Computed values

compound & space group & method & result \\
\hline
La$_2$AgSe & Cmcm & r2SCAN+rVV10 & N_5d(E$_F$) of La in states/(eV·La atom) 0.92; N_4f(E$_F$) of La in states/(eV·La atom) 0.12; N_4d(E$_F$) of Ag in states/(eV·Ag atom) 0.051; N_4p(E$_F$) of Se in states/(eV·Se atom) 0.078 \\
RbCeIn$_2$I$_6$ & R3 & r2SCAN+U & net magnetic moment μ 0.1 Bohr magnetons per atom \\
lanthanum gallate & Imma & r2SCAN & 4p-projected electron count per Ga site in the occupied bands 0.7; band center ε_4p − E$_{VBM}$ of occupied Ga states -3.50 eV; 2p-projected electron count per O site in the occupied bands 4.9; band center ε_2p − E$_{VBM}$ of occupied O states -1.82 eV \\
CuMn$_2$V$_3$(PO$_4$)$_6$ & P1 & r2SCAN+U & conduction-band effective mass 35.00 m_0 \\